- amorphous In-Ga-Zn oxide (In:Ga:Zn = 1:4:1), O atom (neighbours Ga at 1.84 Å (which has 4 O), Ga at 1.95 Å (5 O), Ga at 2.06 Å (5 O); 3.13 Å from the defect) at an O vacancy (charge 0; the missing O was bonded to 1 In, 1 Ga and 1 Zn; nearest metals Ga at 1.5 Å, In at 1.6 Å, Zn at 2.2 Å, Ga at 3.3 Å and Ga at 3.6 Å): r²SCAN (remark: not checked against measurements; a learned potential made the glass; with the core hole its sign may differ) initial-state O 1s core-level binding energy shift relative to the O average in the defect-free film 0.32 eV, initial-state O 1s core-level binding energy shift relative to the same atom in the defect-free structure 0.47 eV